Computed values

formula & system & method & remark & ²⁷Al CQ [MHz] & quadrupole asymmetry parameter & site spin magnetisation (Voronoi-cell integration) [electrons] & PAW-sphere s spin population of the atom [electrons] & p-orbital spin population in the atom's PAW sphere [electrons] & d-projected spin magnetization within the atom's PAW sphere [electrons] \\
\hline
wurtzite aluminum nitride & zirconium replacing aluminum adjacent to titanium replacing aluminum, charge 0, spin 1, about Cs symmetry, nucleus: Al with 4 N at 1.83 to 1.90 Å, 3.23 Å from the atom with the most spin, mean of 2 alike & DFT-HSE06 & the ground state is unsure & 3.51 & 0.48 & 0.014 & 0.003 & 0.005 & 0.002 \\